DFT results

According to DFT (LDA), Heusler MnCo2Ti [Fm-3m] has a theoretical E_g of 0.00 eV.
At the DFT (LDA) level, cubic AgICl6 [Fm-3m] shows a speed of sound (longitudinal, polycrystalline) of 4.416 km/s, a v_t (polycrystal) of 2.115 km/s and an elastic Debye temperature θ_D of 222.8 K.
According to DFT-PBEsol, monoclinic Mg2Sr2BaAs4 [C2/m] has a v_t (polycrystal) of 2.542 km/s and an elastic Debye temperature θ_D of 280.0 K.
According to DFT-HSE06, trigonal InBaGeH [P3m1] (using the SrInGeH cell parameters) has a softest optical mode frequency at q = 0 (negative if unstable) of 102.3 1/cm.
According to MACE-MPA-0 (machine-learned potential), tetragonal PtFeCaSi2 [I-4m2] has a softest optical mode frequency at q = 0 (negative if unstable) of 138.0 1/cm.
According to DFT-r2SCAN, tetragonal AgMgRbTe2 [I-4m2] (-0.5% uniaxial deformation along [001]) has a lattice constant a of 4.555 Å, a c of 15.52 Å, a mass per unit volume of 4.877 g/cc, an average nearest-neighbor distance ⟨d_NN⟩ of 3.062 Å, a minimum distance from Te to its nearest neighbors of 2.858 Å and a longest center-to-vertex distance in the Te coordination polyhedron of 2.858 Å.
At the DFT-HSE06 level, monoclinic SnGeSi [C2/m] (remark: without LO-TO splitting) shows a maximum zone-center phonon frequency (no LO-TO splitting) of 436 1/cm.
At the DFT-HSE06 level, trigonal ZnHgCd4Te6 [P3m1] shows a softest optical mode frequency at q = 0 (negative if unstable) of 18.37 1/cm.
At the DFT-PBEsol level, B2Ga2Al3P7 [R3m] shows a softest optical mode frequency at q = 0 (negative if unstable) of 50.34 1/cm.
According to PBEsol+D3(BJ), tetragonal Hg3BeTe4 [P-4m2] has an incompressibility of 51 GPa.
At the PET-MAD-S 1.6 (machine-learned potential) level, monoclinic ZrTl2Br6 [C2/m] shows a heat of formation of -1.52 eV atom⁻¹.
According to DFT-PBEsol, trigonal YLiS2 [P3m1] (remark: doubtful) has an average electron effective mass of 0.85 m_e.